- TaCoAu2 (space group P4mm): r2SCAN N(EF) including spin-orbit coupling 0.59 per eV per atom
- Sc2Pt5Au (space group Pbam): r2SCAN N(EF) including spin-orbit coupling 0.44 per eV per atom
- CrOsO4 (space group Cmmm): r2SCAN+U N(EF) including spin-orbit coupling 0.29 per eV per atom
- Sc4CoAu3 (space group P4/mmm): r2SCAN N(EF) including spin-orbit coupling 0.51 per eV per atom
- Sc2IrZn (space group P4/mmm): r2SCAN N(EF) including spin-orbit coupling 0.39 per eV per atom, cohesive energy Ec including the spin-orbit interaction 4.74 eV per atom
- ordered Ba0.5Ca0.5Sn3 (space group P-6m2): r2SCAN N(EF) including spin-orbit coupling 0.38 per eV per atom
- SrMgPt2Ga4 (space group Amm2): r2SCAN N(EF) including spin-orbit coupling 0.30 per eV per atom
- CaAg2PuS4 (space group I-4m2): r2SCAN N(EF) including spin-orbit coupling 0.41 per eV per atom
- SrY6OsBr12 (space group R-3): r2SCAN+rVV10 N(EF) including spin-orbit coupling 0.14 per eV per atom
- PdPt3In4 (space group R3): r2SCAN N(EF) including spin-orbit coupling 0.28 per eV per atom
- Mg2Au8Zn (space group Immm): r2SCAN N(EF) including spin-orbit coupling 0.24 per eV per atom
- Cr6RuIr5 (space group Immm): r2SCAN N(EF) including spin-orbit coupling 1.26 per eV per atom, cohesive energy Ec including the spin-orbit interaction 5.08 eV per atom
- Eu3Cu8Sn4 (space group P63mc): r2SCAN N(EF) including spin-orbit coupling 0.70 per eV per atom
- BaAuAl6 (space group P4/mmm): r2SCAN N(EF) including spin-orbit coupling 0.24 per eV per atom
- CuOsO4 (space group P2/c): r2SCAN N(EF) including spin-orbit coupling 0.43 per eV per atom, cohesive energy Ec including the spin-orbit interaction 4.81 eV per atom
- YbNiGa (space group Pnma): r2SCAN N(EF) including spin-orbit coupling 1.72 per eV per atom
- Cs2SrNpO6 (space group Fm-3m): r2SCAN N(EF) including spin-orbit coupling 0.79 per eV per atom
- BaAu4Ge3 (space group P4/mmm): r2SCAN N(EF) including spin-orbit coupling 0.41 per eV per atom
- Ag5Au4Al (space group P-1): r2SCAN N(EF) including spin-orbit coupling 0.27 per eV per atom
- Y2Ir3Al9 (space group C2/c): r2SCAN N(EF) including spin-orbit coupling 0.30 per eV per atom, cohesive energy Ec including the spin-orbit interaction 5.20 eV per atom
- Ta2VFe5B2 (space group P4/mbm): r2SCAN N(EF) including spin-orbit coupling 0.32 per eV per atom, cohesive energy Ec including the spin-orbit interaction 5.79 eV per atom
- CaPdPb (space group Pnma): r2SCAN N(EF) including spin-orbit coupling 0.46 per eV per atom
- YBi2IrO8 (space group Cmmm): r2SCAN N(EF) including spin-orbit coupling 0.26 per eV per atom
- Sc6SnSb2Se3 (space group C2/m): r2SCAN N(EF) including spin-orbit coupling 0.37 per eV per atom